[CHGNet 0.3.0 (machine-learned potential)] antifluorite Rb2Se (Fm-3m): polycrystalline shear modulus in the Voigt-Reuss-Hill approximation = 7.30 GPa, E_Hill = 19.32 GPa, C11 = 29.72 GPa, C12 = 12.47 GPa, C44 = 6.53 GPa, Poisson's ratio (Hill) = 0.323